Simulation summary

PBE+U gives NaSrV2O6 (P4/mmm) an average volume per atom of 11.3 Å3/atom.
BLYP gives NiPbC (F-43m) an average volume per atom of 17.4 Å3/atom.
PBE gives tetragonal AlRhRu (I4mm, No. 107) (on the lattice of RuCuAl) an average DOS within approximately ±0.2 eV of the Fermi level of 1.413 states/eV per atom and a mean magnitude of the group velocity on the Fermi surface of 2.180 10⁵ m/s.
r²SCAN predicts that monoclinic NbSb2 (C2/m, No. 12) (-1.2% biaxial strain in the (010) plane) has an energy difference ΔE with respect to the unstrained lattice of 4.911 meV atom⁻¹ and a mean in-plane stress σ∥ (positive = tensile) of -2.782 GPa.